Computed values

According to CHGNet 0.3.0 (machine-learned potential), orthorhombic GeSi₅ (space group Imm2) (+1% uniaxial strain parallel to [001]) has a total energy per atom referenced to zero strain of 0.296 meV atom⁻¹ and a uniaxial stress (+ tensile, − compressive) of 0.464 GPa.

According to GGA-PBE, monoclinic MgI₂O₆ (space group P2₁) (shear strain of +6.75% between the [010] and [001] directions) has a total energy per atom referenced to zero strain of 5.479 meV atom⁻¹ and a shear stress of 1.634 GPa.

At the MS2 level, α-quartz silicon dioxide (ε_biax = -1% in the (0001) plane) shows a total energy per atom referenced to zero strain of 1.101 meV atom⁻¹ and an average in-plane stress (tensile positive) of -0.886 GPa.

According to PET-MAD-S 1.6 (machine-learned potential), ferroelectric orthorhombic hafnia (+1% uniaxial strain parallel to [100]) has a total energy per atom referenced to zero strain of 1.027 meV atom⁻¹ and a uniaxial stress (+ tensile, − compressive) of 2.957 GPa.

According to GGA-PBEsol, trigonal Ga₂AlP₂As (space group P3m1) (under uniaxial strain of +2% in the [11̄00] direction, other dimensions fixed) has a total energy per atom referenced to zero strain of 3.739 meV atom⁻¹ and a uniaxial stress (+ tensile, − compressive) of 2.911 GPa.

According to PET-OMat-S (machine-learned potential), monoclinic palladium platinum silicide (PdPtSi₂) (space group P2₁/m) (-0.5% uniaxial strain parallel to [010]) has a total energy per atom referenced to zero strain of 0.146 meV atom⁻¹ and a uniaxial stress (+ tensile, − compressive) of -0.609 GPa.

At the GGA-PBEsol level, SnSi5C6 (space group P3m1) (+4.5% uniaxial strain along [0001]) shows a total energy per atom referenced to zero strain of 32.08 meV atom⁻¹ and a uniaxial stress (+ tensile, − compressive) of 19.83 GPa.

At the GGA-PBE level, monoclinic zinc hafnium tin nitride (Zn₂HfSnN₄) (space group Pc) (-0.75% uniaxial strain parallel to [010]) shows a total energy per atom referenced to zero strain of 0.392 meV atom⁻¹ and a uniaxial stress (+ tensile, − compressive) of -1.162 GPa.